When orthorhombic NO2YZr (I212121, orthorhombic) (under 4 GPa) is calculated with HSE06, the calculated band gap is 3.5 eV.

In experiments on CdTiO3 (phase not stated), the band gap is 2.8 eV. We ran TASK on CdTiO3 (I4/mcm) and found that its calculated band gap is 2.9 eV.

We ran HISS on cubic Mo3Pd (Pm-3n, cubic) (in the Nb3Pd lattice) and found that its calculated band gap is 0.0 eV.

We ran PBEsol on monoclinic MgMn2O5Sn2 (Cm, monoclinic) (remark: not the ground state) and found that its calculated band gap is 0.0 eV.

We ran PBEsol on trigonal Hg2MgTe6Zn3 (P3m1, trigonal) ((10-10) biaxial strain, ε = -3.6%) and found that its calculated band gap is 0.3 eV.

We ran HSE06 on monoclinic C4H14I2CoN2O6 (P21/c, monoclinic) and found that its calculated band gap is 4.2 eV.

When trigonal MoSe3Te3W2 (P3m1, trigonal) (under 4 GPa) is calculated with optB88-vdW, the calculated band gap is 0.0 eV.

When cubic GeMg6O8 (Fm-3m, cubic) ((001) plane strained biaxially by +1.6%, remaining dimensions unchanged) is calculated with HSE06, the calculated band gap is 6.0 eV.